DFT results

According to r2SCAN+rVV10, the etch step (*Ge)SiH2(OH) + HF(g) → *GeH + SiH2F(OH)(g) (HF breaking the last Si-Ge back bond) on H-Ge(111) surface with each top Ge atom singly terminated (in-plane cell area of 1.25 nm²) has a length of the new germanium–hydrogen bond in the reaction product of 1.54 angstrom.